Simulation summary

- Zr2B (zirconium boride) [R-3m]: r²SCAN net moment 0.00 μB/atom
- SmGeO [R-3m]: vdW-DF3-opt2 (remark: 4f moments left out) net moment 0.00 μB/atom
- spinel Tm2MgSe4: r2SCAN+rVV10 (remark: 4f moments left out) net moment 0.00 μB/atom
- ScAlF6 [Fm-3m]: r²SCAN net moment 0.00 μB/atom